[r²SCAN] Ge1 Mn2 N4 [Fd-3m]: formation energy from the elements = -0.41 eV atom⁻¹
[PBE] Cs2MnCrO4 [C2221]: net magnetic moment μ = 0.38 μ_B/atom
[r²SCAN] Ti2In3 [P4/m]: theoretical bandgap = 0.00 eV
[r²SCAN] Li2 Zn3 [P4132]: mean atomic volume = 13.7 Å^3/atom
[PBE] B2 O6 Sb1 Y1 [R-3]: net magnetic moment μ = 0.00 μ_B/atom
[r²SCAN] HfNiIr2 [Fm-3m]: mean atomic volume = 15.2 Å^3/atom
[r2SCAN+U] F1 Fe4 O9 P1 Si1 [C2]: mean atomic volume = 11.5 Å^3/atom
[HSE06] K2SrP4O12 [I-4]: theoretical minimum vertical gap between the valence and conduction bands = 7.62 eV, mass per unit volume = 2.75 g cm⁻³, energy relative to the most stable decomposition products = -11 meV atom⁻¹; vs measured: density = 2.838 g/cm³ (tetragonal, X-ray diffraction)